Fe2TiSr3O9 (space group P4/mmm), uniaxial [110] strain of +1.6%, laterally clamped by r2SCAN -> mean nearest-neighbour distance 2.091 Å, shortest Ti–X distance (X in the first shell) 1.948 Å, longest center-to-vertex distance in the Ti coordination polyhedron 1.966 Å
Ru2B3 (space group P63/mmc), [11-20], [0001] shear strain component = +2.25% by r2SCAN -> mean nearest-neighbour distance 2.036 Å, shortest Ru–X distance (X in the first shell) 2.166 Å, longest center-to-vertex distance in the Ru coordination polyhedron 2.214 Å
YAu2Ga2 (space group P4/nmm), on the lattice of YCu2Ga2 by PBEsol -> mean nearest-neighbour distance 2.513 Å, average distance from the Au site to the atoms in its nearest-neighbour shell 2.421 Å
Ti2FePd9 (space group P4/mmm), +3% shear strain between [001] and [100] by PBEsol -> mean nearest-neighbour distance 2.678 Å, shortest Pd–X distance (X in the first shell) 2.659 Å, longest center-to-vertex distance in the Pd coordination polyhedron 2.803 Å
ScCdSbS (space group R3m), cell parameters taken from CdInSbS by PBEsol -> mean nearest-neighbour distance 2.574 Å, avg. NN distance at the Sc site (4 neighbors) 2.699 Å
CuSeF (space group C2/m) by r2SCAN+D3(BJ) -> mean nearest-neighbour distance 2.021 Å, cell length a 5.229 Å, average distance from the Se site to the atoms in its nearest-neighbour shell 2.197 Å
ordered Cs0.75K0.25O2 (space group C2), cell parameters taken from Cs3RbO8 by PBEsol -> mean nearest-neighbour distance 1.830 Å, avg. NN distance at the K site (10 neighbors) 2.872 Å
GdCN2F (space group Cmcm), cell parameters taken from LaCN2F by PBEsol -> mean nearest-neighbour distance 1.725 Å, avg. NN distance at the Gd site (9 neighbors) 2.592 Å
Ni2Nb (space group Immm), [001], [100] shear strain component = +3.6% by r2SCAN -> mean nearest-neighbour distance 2.547 Å, shortest Ni–X distance (X in the first shell) 2.527 Å, longest center-to-vertex distance in the Ni coordination polyhedron 2.755 Å
In2ScS4 (space group Imma), [100], [001] shear strain component = +4.5% by r2SCAN -> mean nearest-neighbour distance 2.569 Å, shortest S–X distance (X in the first shell) 2.527 Å, longest center-to-vertex distance in the S coordination polyhedron 2.679 Å
kesterite SnZnCu2Se4 (space group I-4), uniaxial [100] strain of -3%, laterally clamped by r2SCAN -> mean nearest-neighbour distance 2.415 Å, shortest Zn–X distance (X in the first shell) 2.438 Å, longest center-to-vertex distance in the Zn coordination polyhedron 2.439 Å
Cd7STe6 (space group R3m), under biaxial strain of +1% in the (0001) plane, other dimensions fixed by HSE06 -> mean nearest-neighbour distance 2.794 Å, shortest S–X distance (X in the first shell) 2.561 Å, longest center-to-vertex distance in the S coordination polyhedron 2.738 Å